Simulation summary

Crystal, Space group, Method, Result
Ba5Ru2O10, P63/mmc, r2SCAN, hole mass (along c) 9.7 m_e
Sn2NbCl8, C2/m, r²SCAN+rVV10, hole mass (along b) 1.1 m_e; hole mass (at 27° from [101]) 1.6 m_e
TiTa2O6, C2/m, r²SCAN+U, hole mass (along b) 0.67 m_e; hole mass (at 2° from [101]) 0.90 m_e; hole mass (at 11° from [10−1]) 7.0 m_e
Zn2MnV3O8, C2/m, r²SCAN+U, hole mass (at 7° from c) 2.0 m_e; hole mass (along b) 2.0 m_e; hole mass (at 7° from the normal to the bc plane) 12 m_e
AgMnAs2O7, C2, r²SCAN+U, hole mass (at 12° from [101]) 1.5 m_e; hole mass (along b) 2.1 m_e; hole mass (at 8° from [10−1]) 14 m_e
K3CaV2O8, C2/m, r2SCAN, hole mass (along b) 3.0 m_e; hole mass (at 15° from a) 5.3 m_e; hole mass (at 15° from the normal to the ab plane) 21 m_e
Mg2Mn2Ta2O9, P-3c1, r²SCAN+U, hole mass (in the ab plane) 6.6 m_e; hole mass (along c) 6.4 m_e
K2Cu2ZrTe4, C222, r²SCAN+rVV10, hole mass (along b) 0.40 m_e; hole mass (along a) 0.95 m_e; hole mass (along c) 1.1 m_e
Ce4Y2O11, P-4m2, r2SCAN, hole mass (in the ab plane) 3.6 m_e; hole mass (along c) 1.5 m_e
Na3MnIn3S8, R-3m, r2SCAN, hole mass (in the ab plane) 0.78 m_e; hole mass (along c) 20 m_e
Na2Li2ZnTeO6, C2, r2SCAN, hole mass (at 6° from a) 4.5 m_e; hole mass (along b) 7.7 m_e; hole mass (at 6° from the normal to the ab plane) 9.2 m_e
In3UBr7, P1, r²SCAN+U, hole mass (at 21° from [111]) 1.4 m_e; hole mass (at 8° from [11−1]) 3.1 m_e; hole mass (at 13° from [1−10]) 6.9 m_e
CoFeF5, Immm, r²SCAN+U, hole mass (along c) 14 m_e
Ba2As2O7, P-1, r2SCAN, hole mass (at 11° from a) 22 m_e; hole mass (at 11° from b) 37 m_e
LaHO, P4/nmm, r2SCAN, hole mass (in the ab plane) 1.3 m_e; hole mass (along c) 0.81 m_e
Rb2CaSnO4, I-4, r2SCAN, hole mass (in the ab plane) 4.9 m_e; hole mass (along c) 16 m_e